Simulation summary

Formula & observed & Functional & Remark & Result \\
\hline
C2/m Gd3BiO3(100) on Fm-3m NaCl(100) & - & r²SCAN+rVV10 with HSE06 band edges & 4f levels left out & valence band offset ΔE$_v$ (positive if lower in NaCl) 6.07 eV; conduction band offset ΔE$_c$ (positive if lower in NaCl) 0.00678 eV \\
KMgH$_3$(110)/AgAlSe$_2$(101) heterointerface & - & r²SCAN+rVV10 with HSE06 band edges & - & valence band offset ΔE$_v$ (positive if lower in AgAlSe$_2$) -1.06 eV; conduction band offset ΔE$_c$ (positive if lower in AgAlSe$_2$) 0.240 eV \\
tetragonal BaTiO$_3$(110)/MgAl$_2$O$_4$(110) heterointerface & - & r²SCAN+rVV10 with HSE06 band edges & - & valence band offset ΔE$_v$ (positive if lower in MgAl$_2$O$_4$) 0.512 eV; conduction band offset ΔE$_c$ (positive if lower in MgAl$_2$O$_4$) -3.47 eV \\
LaOCl(001)/Si(100) heterointerface & - & r²SCAN+rVV10 with HSE06 band edges & - & valence band offset ΔE$_v$ (positive if lower in Si) -3.58 eV; conduction band offset ΔE$_c$ (positive if lower in Si) 0.910 eV \\
P21 HfZrO4(001) [ferroelectric hafnia (100)] on I-43d Sc4C3(100) & - & r²SCAN+rVV10 with HSE06 band edges & - & valence band offset ΔE$_v$ (positive if lower in Sc$_4$C$_3$) -4.01 eV; conduction band offset ΔE$_c$ (positive if lower in Sc$_4$C$_3$) 0.740 eV \\
IrP$_3$(100)/BaTe$_3$(001) heterointerface & - & r²SCAN+rVV10 with HSE06 band edges & - & valence band offset ΔE$_v$ (positive if lower in BaTe$_3$) 1.52 eV; conduction band offset ΔE$_c$ (positive if lower in BaTe$_3$) 0.833 eV \\
Fm-3m CaTe(100) on Cmc21 Si2N2O(110) & - & r²SCAN+rVV10 with HSE06 band edges & - & valence band offset ΔE$_v$ (positive if lower in Si$_2$N$_2$O) 2.28 eV; conduction band offset ΔE$_c$ (positive if lower in Si$_2$N$_2$O) -2.35 eV \\
V$_2$MoO$_8$(010)/InP(111)B heterointerface & - & r²SCAN+rVV10 with HSE06 band edges & - & valence band offset ΔE$_v$ (positive if lower in InP) -1.56 eV; conduction band offset ΔE$_c$ (positive if lower in InP) -0.999 eV \\
hexagonal CdSe(11$\bar{2}$0)/RbAlF$_4$(001) heterointerface & - & r²SCAN+rVV10 with HSE06 band edges & - & valence band offset ΔE$_v$ (positive if lower in RbAlF$_4$) 1.99 eV; conduction band offset ΔE$_c$ (positive if lower in RbAlF$_4$) -6.21 eV \\
Ima2 Ba2In2O5(100) on F-43m GaSb(100) & - & r²SCAN+rVV10 with HSE06 band edges & - & valence band offset ΔE$_v$ (positive if lower in GaSb) -1.40 eV; conduction band offset ΔE$_c$ (positive if lower in GaSb) 0.169 eV \\
Cc Cu2GeSe3(010) on P-4m2 AlGaAs2(100) [zincblende (110)] & - & r²SCAN+rVV10 with HSE06 band edges & - & valence band offset ΔE$_v$ (positive if lower in AlGaAs$_2$) 0.448 eV; conduction band offset ΔE$_c$ (positive if lower in AlGaAs$_2$) -0.819 eV \\
SrZnO$_2$(001)/FeP$_2$(001) heterointerface & - & r²SCAN+rVV10 with HSE06 band edges & - & valence band offset ΔE$_v$ (positive if lower in FeP$_2$) -1.91 eV; conduction band offset ΔE$_c$ (positive if lower in FeP$_2$) 0.330 eV \\
Fm-3m Ar(100) on P63/m Si3N4(10-10), fit 2 & - & r²SCAN+rVV10 with HSE06 band edges & - & valence band offset ΔE$_v$ (positive if lower in Si$_3$N$_4$) -3.63 eV; conduction band offset ΔE$_c$ (positive if lower in Si$_3$N$_4$) 0.989 eV \\
Bi$_2$OS$_2$(001)/Ge(110) heterointerface, lattice match 2 & - & r²SCAN+rVV10 with HSE06 band edges & - & valence band offset ΔE$_v$ (positive if lower in Ge) -1.27 eV; conduction band offset ΔE$_c$ (positive if lower in Ge) -1.01 eV \\
Sr$_2$Ge(100)/Sr$_2$Si(100) heterointerface, lattice match 2 & - & r²SCAN+rVV10 with HSE06 band edges & - & valence band offset ΔE$_v$ (positive if lower in Sr$_2$Si) 0.100 eV; conduction band offset ΔE$_c$ (positive if lower in Sr$_2$Si) 0.0918 eV \\
CuBSe$_2$(101)/Cu$_2$WS$_4$(001) heterointerface & - & r²SCAN+rVV10 with HSE06 band edges & - & valence band offset ΔE$_v$ (positive if lower in Cu$_2$WS$_4$) 1.32 eV; conduction band offset ΔE$_c$ (positive if lower in Cu$_2$WS$_4$) 1.37 eV \\
AlP(111)A/Na$_2$O(111) heterointerface & - & r²SCAN+rVV10 with HSE06 band edges & - & valence band offset ΔE$_v$ (positive if lower in Na$_2$O) 2.84 eV; conduction band offset ΔE$_c$ (positive if lower in Na$_2$O) 1.51 eV \\
Cu$_2$HgSiTe$_4$(001)/RbSmO$_2$(0001) heterointerface & - & r²SCAN+rVV10 with HSE06 band edges & 4f levels left out & valence band offset ΔE$_v$ (positive if lower in RbSmO$_2$) -0.210 eV; conduction band offset ΔE$_c$ (positive if lower in RbSmO$_2$) -4.40 eV \\
CaCd$_2$Sb$_2$(10$\bar{1}$1)/InSb(110) heterointerface, lattice match 3 & - & r²SCAN+rVV10 with HSE06 band edges & - & valence band offset ΔE$_v$ (positive if lower in InSb) 0.166 eV; conduction band offset ΔE$_c$ (positive if lower in InSb) 0.657 eV \\
R-3c Ga2O3(01-12) on P2/c ScNbO4(010) & - & r²SCAN+rVV10 with HSE06 band edges & - & valence band offset ΔE$_v$ (positive if lower in ScNbO$_4$) 0.670 eV; conduction band offset ΔE$_c$ (positive if lower in ScNbO$_4$) 0.168 eV \\
MgV$_2$O$_6$(001)/BaGeF$_6$(01$\bar{1}$2) heterointerface & - & r²SCAN+rVV10 with HSE06 band edges & - & valence band offset ΔE$_v$ (positive if lower in BaGeF$_6$) 2.62 eV; conduction band offset ΔE$_c$ (positive if lower in BaGeF$_6$) -1.95 eV \\
Ibam SiS2(010) on Cmc21 BaZnF4(010) & - & r²SCAN+rVV10 with HSE06 band edges & - & valence band offset ΔE$_v$ (positive if lower in BaZnF$_4$) 2.06 eV; conduction band offset ΔE$_c$ (positive if lower in BaZnF$_4$) -1.23 eV \\
GaGeTe(0001)/Cs$_2$Se$_3$(110) heterointerface & - & r²SCAN+rVV10 with HSE06 band edges & - & valence band offset ΔE$_v$ (positive if lower in Cs$_2$Se$_3$) 0.0290 eV; conduction band offset ΔE$_c$ (positive if lower in Cs$_2$Se$_3$) -0.805 eV \\
In$_4$Se$_3$(010)/Ba$_2$BiSbO$_6$(10$\bar{1}$4) heterointerface & - & r²SCAN+rVV10 with HSE06 band edges & - & valence band offset ΔE$_v$ (positive if lower in Ba$_2$BiSbO$_6$) 1.02 eV; conduction band offset ΔE$_c$ (positive if lower in Ba$_2$BiSbO$_6$) -1.05 eV \\
Sb$_2$Se$_3$(101)/CuInS$_2$(110) heterointerface, lattice match 2 & - & r²SCAN+rVV10 with HSE06 band edges & - & valence band offset ΔE$_v$ (positive if lower in CuInS$_2$) -0.510 eV; conduction band offset ΔE$_c$ (positive if lower in CuInS$_2$) -0.357 eV \\
P-3m1 BaMg2As2(0001) on Fd-3m Si(100), fit 3 & - & r²SCAN+rVV10 with HSE06 band edges & - & valence band offset ΔE$_v$ (positive if lower in Si) -0.545 eV; conduction band offset ΔE$_c$ (positive if lower in Si) -0.0872 eV \\
Ca$_2$Ga$_2$O$_5$(010)/BiAlO$_3$(11$\bar{2}$0) heterointerface & - & r²SCAN+rVV10 with HSE06 band edges & - & valence band offset ΔE$_v$ (positive if lower in BiAlO$_3$) 0.165 eV; conduction band offset ΔE$_c$ (positive if lower in BiAlO$_3$) 0.490 eV \\
Si(110)/GaAs(110) heterointerface & the interface of Si with GaAs: valence band offset 0.05 eV (Si's edge is the higher, photoemission), conduction band offset 0.19 eV (GaAs's edge is the higher, (110) face, amorphous Si on GaAs(110), photoemission) & r²SCAN+rVV10 with HSE06 band edges & - & valence band offset ΔE$_v$ (positive if lower in GaAs) -0.334 eV; conduction band offset ΔE$_c$ (positive if lower in GaAs) -0.524 eV \\
I-42m copper zinc germanium sulfide (001)/P2/c yttrium tantalate (001) interface & - & r²SCAN+rVV10 with HSE06 band edges & - & valence band offset ΔE$_v$ (positive if lower in YTaO$_4$) 3.46 eV; conduction band offset ΔE$_c$ (positive if lower in YTaO$_4$) -0.516 eV \\
hexagonal CdSe(11$\bar{2}$0)/monoclinic HfZrO$_4$(001) [ferroelectric hafnia (100)] heterointerface & - & r²SCAN+rVV10 with HSE06 band edges & - & valence band offset ΔE$_v$ (positive if lower in HfZrO$_4$) 2.24 eV; conduction band offset ΔE$_c$ (positive if lower in HfZrO$_4$) -2.02 eV \\
GaGeTe(0001)/cubic CdS(111)B heterointerface, lattice match 2 & - & r²SCAN+rVV10 with HSE06 band edges & - & valence band offset ΔE$_v$ (positive if lower in CdS) 0.773 eV; conduction band offset ΔE$_c$ (positive if lower in CdS) -0.533 eV \\
AgIn$_5$Se$_8$(001)/GaAs(110) heterointerface & - & r²SCAN+rVV10 with HSE06 band edges & - & valence band offset ΔE$_v$ (positive if lower in GaAs) -0.293 eV; conduction band offset ΔE$_c$ (positive if lower in GaAs) -0.418 eV \\